Simulation summary

## Al2SeS2 [R3m]
HSE06+D3 results
net moment: 0.00 μB per atom

## CeMnO3 [Pnma]
r2SCAN results
net moment: 1.00 μB per atom

## MgZnB24C4 [Imm2]
r2SCAN results
net moment: 0.00 μB per atom

## ZrSiP [P4/nmm]
r2SCAN results
net moment: 0.00 μB per atom

## Tl3Te4 [I-43d]
r2SCAN+rVV10 results
net moment: 0.00 μB per atom

## Li2MgCdBi2 [P-4m2]
r2SCAN+rVV10 results
net moment: 0.00 μB per atom

## ullmannite-type IrSbSe
r2SCAN results
net moment: 0.00 μB per atom

## ScNb3O6 [R32]
HSE06 results
net moment: 0.00 μB per atom

## Tl2AgAuGe2Te6 [C2/c]
r2SCAN results
net moment: 0.00 μB per atom

## Li3ScTi4Co2Ni3Ge5 [C2]
r2SCAN results
net moment: 0.00 μB per atom

## Mo2C [Pn-3m]
r2SCAN results
net moment: 0.00 μB per atom

## CaScRuH6 [F-43m]
r2SCAN results
net moment: 0.07 μB per atom

## PdRe2O8 [Aea2]
vdW-DF3-opt2 results
net moment: 0.00 μB per atom

## Mg6Cu2Zn [Immm]
r2SCAN results
net moment: 0.00 μB per atom

## ZrTi3O8 [P2/c]
HSE06 results
net moment: 0.00 μB per atom

## ScFeCo4ZnGa [I41md]
PBEsol results
net moment: 0.53 μB per atom